DFT results

Compound & Space group & Case & Theory & Result & measured \\
\hline
tetragonal Ga$_{4}$GeAs$_{2}$Te & I$\bar{4}$2m, No. 121 & - & strained cells' stresses (r2SCAN+rVV10) & AMSET input longitudinal modulus 118 GPa & - \\
cubic ScHf$_{3}$N$_{4}$ & Pm$\bar{3}$m, No. 221 & - & Eliashberg theory (on r2SCAN's linear response, with PBEsol's spin-orbit correction) & coherence length ξ of the defect-free superconductor from r2SCAN, with any correction for spin-orbit interaction 160 nm; product λ⟨ω²⟩ of EPC constant and mean square phonon frequency in r2SCAN, with any SOC correction 1065 meV²; logarithmic average phonon frequency ω$_{log}$ 28.7 meV & - \\
cubic ordered NbW$_{0.5}$Mo$_{0.5}$ & Fm$\bar{3}$m, No. 225 & - & r2SCAN & bulk modulus B$_{0}$ 235 GPa & - \\
rhombohedral Pb$_{4}$As$_{3}$ & R$\bar{3}$m, No. 166 & - & rev-vdW-DF2 & calculated electronic band gap 0.00 eV & - \\
orthorhombic CaCl$_{2}$ & Pbcn, No. 60 & - & r2SCAN & calculated electronic band gap 6.20 eV & CaCl2 (Pnnm): band gap 10.5 eV (single crystal, XPS and quantum yield) \\
Tl3AgTe2 & P21/c & - & perturbation theory (r2SCAN) & ε$_{inf}$ specified in the AMSET settings 15.6 & - \\
monoclinic SbP$_{3}$O$_{9}$ & Cc, No. 9 & - & r2SCAN, of the electrons alone, at long wavelengths & birefringence magnitude 0.062; refractive index (RI) 1.647 & - \\
CsTlMnCl4 & P4/nmm & - & r2SCAN+U+rVV10 & volume per atom 29.4 Å³/atom & - \\
monoclinic MnAl$_{2}$Si & P2$_{1}$/c, No. 14 & - & r2SCAN & ΔH$_{f}$ -0.16 eV atom⁻¹ & - \\
orthorhombic Ca$_{3}$Ni$_{4}$Si$_{4}$ & Immm, No. 71 & - & r2SCAN, with independent particles & film k at 193 nm 1.60; refractive index n of the film at 193 nm 1.65; thickness needed to block 193 nm light to OD 3 68 nm & - \\
orthorhombic PtGe$_{2}$ & Pnnm, No. 58 & (110)-oriented surface & r2SCAN & specific surface energy 0.99 J/m² & - \\
tetragonal MgZr$_{8}$ & I4/mmm, No. 139 & - & Meep, on r2SCAN & contrast for dense lines and spaces on the mask 93.2 %; mask-induced best-focus difference between two pitches 15.4 nm & - \\